Simulation summary

r²SCAN run on Co4Ni4Ir (space group I4/mmm), Ir-193 Moessbauer spectrometry finished: isomer shift against Ir metal (Ir) = 0.90 mm/s
r²SCAN run on Mg4RuIrGe2 (space group P-6m2), Ir-193 Moessbauer spectrometry finished: isomer shift against Ir metal (Ir) = 0.40 mm/s
r²SCAN run on ZrTiIr (space group Pnma), 193Ir Mössbauer spectrum finished: isomer shift against Ir metal (Ir) = 2.58 mm/s
r²SCAN run on Rh2IrIn3 (space group Cmmm), Ir-193 Moessbauer spectrometry finished: isomer shift against Ir metal (Ir) = -1.59 mm/s
r²SCAN run on La4IrSn2 (space group C2/m), 193Ir Mössbauer spectrum finished: isomer shift against Ir metal (Ir) = 3.16 mm/s
r²SCAN run on Ca3Ir2As3 (space group Cmcm), 193Ir Mössbauer spectrum finished: isomer shift against Ir metal (Ir) = 0.05 mm/s
r²SCAN run on SrIrIn3 (space group P21/m), Ir-193 Moessbauer spectrometry finished: isomer shift against Ir metal (Ir) = -0.04 mm/s
r²SCAN run on Zr2NbIr (space group P4/mmm), Ir-193 Moessbauer spectrometry finished: isomer shift against Ir metal (Ir) = 1.35 mm/s
r²SCAN run on Y3Ir2Ge3 (space group Cmcm), 193Ir Mössbauer spectrum finished: isomer shift against Ir metal (Ir) = 0.48 mm/s
r²SCAN run on Ca2IrGe3 (space group Fmmm), Ir-193 Moessbauer spectrometry finished: isomer shift against Ir metal (Ir) = 0.40 mm/s
r²SCAN run on IrPd2Sn4 (space group R-3m), 193Ir Mössbauer spectrum finished: isomer shift against Ir metal (Ir) = -0.19 mm/s
r²SCAN run on Ba3Ir2O9 (space group R-3c), Ir-193 Moessbauer spectrometry finished: isomer shift against Ir metal (Ir) = 0.85 mm/s
r²SCAN run on KAgIrF6 (space group P312), Ir-193 Moessbauer spectrometry finished: isomer shift against Ir metal (Ir) = -1.69 mm/s
r2SCAN+rVV10 run on Co5IrTe12 (space group C2/m), Ir-193 Moessbauer spectrometry finished: isomer shift against Ir metal (Ir) = -0.34 mm/s
r²SCAN run on BaIrZn3 (space group Pm-3m), Ir-193 Moessbauer spectrometry finished: isomer shift against Ir metal (Ir) = 0.46 mm/s, quadrupole splitting (Ir) = 0.00 mm/s
r²SCAN run on SrLa2MgIr (space group P4/mmm), Ir-193 Moessbauer spectrometry finished: isomer shift against Ir metal (Ir) = 3.10 mm/s